First-principles data

| Crystal | Symmetry | Theory | Formation enthalpy [eV per atom] |
|---|---|---|---|
| CoTaTe5 | Cmcm, #63 | r2SCAN+rVV10 | -0.3 |
| VCr2Ru5 | Fmm2, #42 | r2SCAN | 0.0 |
| Sr2Ag4AlSn3 | P-4m2, #115 | r2SCAN | -0.3 |
| Ta8Al | I4/mmm, #139 | r2SCAN | -0.1 |
| GaGeTe3 | Cmc2_1, #36 | r2SCAN+rVV10 | -0.2 |
| Y4Si2O7S3 | I4_1/amd, #141 | r2SCAN | -3.2 |
| RbAg2CrCl8 | P-1, #2 | r2SCAN+U+rVV10 | -1.1 |
| NbFeIrGa | F-43m | r2SCAN | -0.4 |
| RbKGeTeSe2 | C2/m, #12 | r2SCAN+rVV10 | -0.9 |
| LiCaAlSi2 | I-4m2, #119 | r2SCAN | -0.4 |
| K3Ag2NpCl9 | P-3m1, #164 | r2SCAN+U | -1.7 |
| Co8NiSi4B2 | I-42m | r2SCAN | -0.4 |